Computed values

Formula  Symmetry  Case  Theory  Remark  Result
PdNiCl₆  R3̄  -  mBEEF  not the ground state; doubtful: it includes the strain energy of another functional's geometry  formation energy -0.60 eV/atom
Gd₂BiO₂  I4/mmm  biaxially strained by +2% in the (001) plane, cell otherwise fixed  r2SCAN meta-GGA  -  density of states within about 0.2 eV of the Fermi level 0.133 states/eV per atom; spin polarisation near the Fermi level -3.22 %; largest spin moment on one atom 6.921 μB; energy relative to the unstrained cell 10.08 meV/atom; mean in-plane stress, positive in tension 3.711 GPa
BaSr₂HfSn₂O₉  P3m1  -  r2SCAN meta-GGA  -  formation energy -2.86 eV/atom
Ti₂SbP  P6₃/mmc  -  PBEsol+DMFT  -  largest lasting moment of a d shell in the paramagnet 0.087 μB; largest instantaneous moment of a d shell 1.629 μB; mass enhancement of the quasiparticles 1.169
Sr₂ZnN₂  C2/m  -  DFT (PBEsol)  -  calculated smallest direct gap 0.417 eV
Pb3Si4  R-3m  on the lattice of Sn3Si4  r2SCAN meta-GGA  -  mean distance to the nearest neighbour 2.490 Å; mean distance from the Pb site to its 4 nearest neighbours 2.620 Å
Mg₄PdAg  P4/mmm  -  HSE06 hybrid DFT  -  bulk modulus 53 GPa
AlLa₃Y₂  P4/mmm  -  vdW-DF-cx  -  density of states within about 0.2 eV of the Fermi level 1.317 states/eV per atom